formula & space group & case & functional & remark & result \\
\hline
AlN (wurtzite), Ga content 8.33% and Gd content 8.33% of cation sites & - & stress-free, one quasi-random Al40Ga4Gd4N48 cell, single domain & r2SCAN+rVV10 & this method missed its lab check & piezoelectric strain coefficient d$_{33}$ 6.1 pm/V; piezoelectric strain coefficient d$_{31}$ -2.6 pm/V; piezoelectric strain coefficient d$_{15}$ -3.8 pm/V; piezoelectric strain coefficient d33,f of a laterally clamped film, along c 4.39 pm/V \\
zinc-blende SiGe & - & Fe$_\text{i}$, an ordered alloy, charge +1, spin 3/2, about C3v symmetry, nucleus: Si with 4 Ge at 2.40 Å, 4.58 Å from the atom with the most spin, mean of 6 alike & PBEsol on HSE06 geometries & - & spin density integrated over the atom's Voronoi cell 0.008 electrons \\
dissociative electron ionisation of an isolated RuClBr molecule into RuBr⁺, atomic chlorine and 2 outgoing electrons & - & - & r2SCAN-D4//ωB97X-D3(BJ) & not checked against measurements & minimum energy thermochemically required for the reaction at 0 K 12.10 eV \\
O(2×2)/Ru(0001) surface with hcp-site O at 1/4 ML coverage & - & surface Ru atom (bonded to O and 9 Ru, and to N of the adsorbate; 1.0 Å below the adsorbate-free surface's top heavy atom) beside intact adsorbed NH2, coverage 0.99 per nm² & r2SCAN+rVV10 & - & bonded Ru–O distance 2.05 Å; smallest bonded Ru–Ru distance 2.57 Å; longest Ru-Ru bond distance 2.91 Å; Ru–N bond length to the adsorbate 2.14 Å \\
methylated amorphous SiO2 (a model of SiOCH), with 2.8 Si-CH3 and 1.4 OH per nm² & - & HfCl4 adsorbed on a full inhibitor layer of (dimethylamino)trimethylsilane (bound by SiMe3(NMe2) + H* → SiC3H9* + C2H7N; 0.7 per nm²), 1.45 nm² cell & transition-state theory on r2SCAN+rVV10 & not checked against measurements; one patch of a glass that a learned potential made; the slab may have a lower form; with estimated vibrations & common logarithm of k$_{des}$ in s⁻¹ for the molecularly adsorbed species leaving intact at 150 °C 12.4 \\
surface reaction CHNH_ads → CNH_ads + H_ads on single-crystal Ir(111) & - & - & harmonic transition-state theory on RPBE//rev-vdW-DF2 & - & lg(k$_{fwd}$/s⁻¹) at 200 °C 3.9; lg(k$_{fwd}$/s⁻¹) at 300 °C 5.5; lg(k$_{fwd}$/s⁻¹) at 400 °C 6.6; log₁₀(k_−1/s⁻¹), reverse step, per site with θ = 1 for each reacting adsorbate, T = 300 °C 1.7 \\
Ta & Im-3m & off-center C on Ta's site & DFT (r2SCAN) & - & defect relaxation volume (216-site supercell) -1.8 Å3; shortest defect–Ta distance 2.14 Å; C defect-atom offset from the site center, Δr 1.49 Å; Bader net charge of the carbon atom forming the defect -1.83 e \\
magnesium-doped tetragonal Hf$_{0.5}$Zr$_{0.5}$O$_{2}$ (space group P42/nmc) with Mg on 3.12% of its cation sites and compensating vacancies on 1.56% of its O sites & - & clamped to the polar phase's (001) plane at 0% biaxial strain, in its own lowest orientation, one quasi-random Zr16Hf15MgO63 cell & r2SCAN+rVV10 & - & effective coordination number around Mg 4.5; average bond distance of Mg to its bonded neighbors 2.061 Å; effective coordination number around Hf 6.4; average bond distance of Hf to its bonded neighbors 2.128 Å; effective coordination number around Zr 6.5; average bond distance of Zr to its bonded neighbors 2.148 Å \\